DFT results

Heusler Co2FeSn [Fm-3m, cubic] by DFT-r2SCAN (remark: not an altermagnet) => degree of spin polarisation of a current flowing in the best direction 0.00 %, maximal altermagnetic spin-splitting energy 0.00 eV, mean altermagnetic spin-splitting energy ⟨ΔE⟩ 0.000 eV
orthorhombic CaO3V by DFT-r2SCAN (remark: not an altermagnet) => degree of spin polarisation of a current flowing in the best direction 0.00 %, maximal altermagnetic spin-splitting energy 0.00 eV, mean altermagnetic spin-splitting energy ⟨ΔE⟩ 0.000 eV
H6La2Mn [Fm-3m, cubic] by DFT-r2SCAN (remark: not an altermagnet) => degree of spin polarisation of a current flowing in the best direction 0.00 %, maximal altermagnetic spin-splitting energy 0.00 eV, mean altermagnetic spin-splitting energy ⟨ΔE⟩ 0.000 eV
CeO6Sr2Ta [C2/m, monoclinic] by r2SCAN+U (remark: not an altermagnet) => degree of spin polarisation of a current flowing in the best direction 0.00 %, maximal altermagnetic spin-splitting energy 0.00 eV, mean altermagnetic spin-splitting energy ⟨ΔE⟩ 0.000 eV
CoIr5 [Cmmm] by DFT-r2SCAN (remark: not an altermagnet) => degree of spin polarisation of a current flowing in the best direction 0.00 %, maximal altermagnetic spin-splitting energy 0.00 eV, mean altermagnetic spin-splitting energy ⟨ΔE⟩ 0.000 eV
Ba4Cu4MnNd4O22Ti3 [P4mm, tetragonal] by r2SCAN+U (remark: not an altermagnet) => degree of spin polarisation of a current flowing in the best direction 0.00 %, maximal altermagnetic spin-splitting energy 0.00 eV, mean altermagnetic spin-splitting energy ⟨ΔE⟩ 0.000 eV
Mn6N [C2/m] by DFT-r2SCAN (remark: not an altermagnet) => degree of spin polarisation of a current flowing in the best direction 0.00 %, maximal altermagnetic spin-splitting energy 0.00 eV, mean altermagnetic spin-splitting energy ⟨ΔE⟩ 0.000 eV
Cu2HgNd2 [Cmmm, orthorhombic] by DFT-r2SCAN (remark: not an altermagnet) => degree of spin polarisation of a current flowing in the best direction 0.00 %, maximal altermagnetic spin-splitting energy 0.00 eV, mean altermagnetic spin-splitting energy ⟨ΔE⟩ 0.000 eV
K2LiMnH6 [Fm-3m] by DFT-r2SCAN (remark: not an altermagnet) => degree of spin polarisation of a current flowing in the best direction 0.00 %, maximal altermagnetic spin-splitting energy 0.00 eV, mean altermagnetic spin-splitting energy ⟨ΔE⟩ 0.000 eV
Co8Sc3Sn [P3m1, trigonal] by DFT-r2SCAN (remark: not an altermagnet) => degree of spin polarisation of a current flowing in the best direction 0.00 %, maximal altermagnetic spin-splitting energy 0.00 eV, mean altermagnetic spin-splitting energy ⟨ΔE⟩ 0.000 eV
Mn3Ni5 [Cmmm] by DFT-r2SCAN (remark: not an altermagnet) => degree of spin polarisation of a current flowing in the best direction 0.00 %, maximal altermagnetic spin-splitting energy 0.00 eV, mean altermagnetic spin-splitting energy ⟨ΔE⟩ 0.000 eV
Magnéli phase O17V9 by r2SCAN+U (remark: not an altermagnet) => degree of spin polarisation of a current flowing in the best direction 0.00 %, maximal altermagnetic spin-splitting energy 0.00 eV, mean altermagnetic spin-splitting energy ⟨ΔE⟩ 0.000 eV
CrO6TeY [P-31c, trigonal] by DFT-r2SCAN (remark: not an altermagnet) => degree of spin polarisation of a current flowing in the best direction 0.00 %, maximal altermagnetic spin-splitting energy 0.00 eV, mean altermagnetic spin-splitting energy ⟨ΔE⟩ 0.000 eV
Ce2AlVO6 [P21/c] by r2SCAN+U (remark: not an altermagnet) => degree of spin polarisation of a current flowing in the best direction 0.00 %, maximal altermagnetic spin-splitting energy 0.00 eV, mean altermagnetic spin-splitting energy ⟨ΔE⟩ 0.000 eV
Bi2O5V [Ama2, orthorhombic] by r2SCAN+U (remark: not an altermagnet) => degree of spin polarisation of a current flowing in the best direction 0.00 %, maximal altermagnetic spin-splitting energy 0.00 eV, mean altermagnetic spin-splitting energy ⟨ΔE⟩ 0.000 eV
Eu2H6Mg [P-3m1, trigonal] by DFT-r2SCAN (remark: not an altermagnet) => degree of spin polarisation of a current flowing in the best direction 0.00 %, maximal altermagnetic spin-splitting energy 0.00 eV, mean altermagnetic spin-splitting energy ⟨ΔE⟩ 0.000 eV
monoclinic Gd2Mo3O12 by r2SCAN+U (remark: not an altermagnet) => degree of spin polarisation of a current flowing in the best direction 0.00 %, maximal altermagnetic spin-splitting energy 0.00 eV, mean altermagnetic spin-splitting energy ⟨ΔE⟩ 0.000 eV
CaCu5-type Ni5Y by DFT-r2SCAN (remark: not an altermagnet) => degree of spin polarisation of a current flowing in the best direction 0.00 %, maximal altermagnetic spin-splitting energy 0.00 eV, mean altermagnetic spin-splitting energy ⟨ΔE⟩ 0.000 eV
Ni7(PO4)6 [P-1] by r2SCAN+U (remark: not an altermagnet) => degree of spin polarisation of a current flowing in the best direction 0.00 %, maximal altermagnetic spin-splitting energy 0.00 eV, mean altermagnetic spin-splitting energy ⟨ΔE⟩ 0.000 eV
Gd3BiO3 [C2/m] by DFT-r2SCAN (remark: not an altermagnet) => degree of spin polarisation of a current flowing in the best direction 0.00 %, maximal altermagnetic spin-splitting energy 0.00 eV, mean altermagnetic spin-splitting energy ⟨ΔE⟩ 0.000 eV
Ca2Mn2Ni15 [R-3m, rhombohedral] by DFT-r2SCAN (remark: not an altermagnet) => degree of spin polarisation of a current flowing in the best direction 0.00 %, maximal altermagnetic spin-splitting energy 0.00 eV, mean altermagnetic spin-splitting energy ⟨ΔE⟩ 0.000 eV
Gd5O12Y3 [I212121, orthorhombic] by DFT-r2SCAN (remark: not an altermagnet) => degree of spin polarisation of a current flowing in the best direction 0.00 %, maximal altermagnetic spin-splitting energy 0.00 eV, mean altermagnetic spin-splitting energy ⟨ΔE⟩ 0.000 eV
Cu2MgO8P2 [P1, triclinic] by r2SCAN+U (remark: not an altermagnet) => degree of spin polarisation of a current flowing in the best direction 0.00 %, maximal altermagnetic spin-splitting energy 0.00 eV, mean altermagnetic spin-splitting energy ⟨ΔE⟩ 0.000 eV